First-principles data

When one impact of a neutral 8 eV He atom on clean W(100) (incident along the normal, on a line that passes 0.55 Å from W at the top and 1.49 Å from W 1.5 Å below the top, slab at 0 K, depths below the host's highest atom, negative above it) is calculated with r2SCAN molecular dynamics (remark: one trajectory, not a mean), the E_kin,slab(t = 0.7 fs) is 0.00 eV, the E_kin,slab(t = 4 fs) is 0.00 eV, the E_kin,slab(t = 7.3 fs) is 0.00 eV, the E_kin,slab(t = 10.7 fs) is 0.00 eV, the E_kin,slab(t = 14.4 fs) is 0.14 eV and the E_kin,slab(t = 16.5 fs) is 0.37 eV.
We ran r2SCAN molecular dynamics on one impact of a neutral 6.8 eV Xe atom on bare Pt(111) (incident at 45° from the normal, on a line that passes 1.61 Å from Pt at the top and 0.84 Å from Pt at the top, slab at 0 K, depths below the host's highest atom, negative above it) (remark: one trajectory, not a mean) and found that its E_kin,slab(t = 1.3 fs) is 0.00 eV, its E_kin,slab(t = 24 fs) is 0.00 eV, its E_kin,slab(t = 44.4 fs) is 0.00 eV, its E_kin,slab(t = 64.9 fs) is 0.00 eV, its E_kin,slab(t = 85.6 fs) is 0.01 eV and its E_kin,slab(t = 108.6 fs) is 0.52 eV.
We ran r2SCAN molecular dynamics on one impact of a neutral 25 eV Ar atom on Si(100)-(2×1) surface with all dimers doubly occupied by F (one per dimer atom) (incident along the normal, aimed at a point 0.1 Å from the highest atom, which is F, on a line that passes 0.11 Å from F 1.5 Å above the top and 0.60 Å from Si at the top, slab at 0 K, depths below the host's highest atom, negative above it) (remark: one trajectory, not a mean) and found that its E_kin,slab(t = 483.3 fs) is 5.96 eV.
We ran r2SCAN molecular dynamics on one impact of a neutral 25 eV Ar atom on pristine (100)-oriented Si0.5Ge0.5 surface with p(2×2)-ordered asymmetric dimers (incident along the normal, aimed at a point 0.1 Å from the highest Si atom, on a line that passes 0.10 Å from Si 0.9 Å below the top and 1.97 Å from Ge 3.1 Å below the top, slab at 0 K, depths below the host's highest atom, negative above it) (remark: one trajectory, not a mean) and found that its E_kin,slab(t = 1.2 fs) is 0.00 eV, its E_kin,slab(t = 7.1 fs) is 0.00 eV, its E_kin,slab(t = 13 fs) is 0.00 eV, its E_kin,slab(t = 19.1 fs) is 0.05 eV, its E_kin,slab(t = 26 fs) is 3.19 eV and its E_kin,slab(t = 27.5 fs) is 6.38 eV.